{"formula": "wurtzite GaN", "case": "pair made of a Mn substitutional on Ga and a N vacancy (Mn_{Ga}–V_{N}), charge +1, spin 2, about Cs symmetry, nucleus: Mn with 3 N at 1.92 to 1.93 Å, part of the defect and with the most spin", "xc": "HSE06 hybrid DFT", "remark": "transition-metal guests' couplings missed their lab check; the orbital term is left out, and may be large", "isotropic hyperfine constant a of ⁵⁵Mn [MHz]": -33.4, "axial hyperfine constant b(⁵⁵Mn) (A∥ = A_iso + 2b) [MHz]": 18.6}